1. monoclinic SrZnPtO4 (P2/m): HSE06 transverse wave speed cT in a polycrystalline solid 2.696 km/s, Debye temperature from elastic constants 374.4 K
2. Pd9MgZn2 (P-3m1): PET-MAD-S 1.6 (machine-learned potential) transverse wave speed cT in a polycrystalline solid 1.937 km/s, Debye temperature from elastic constants 265.6 K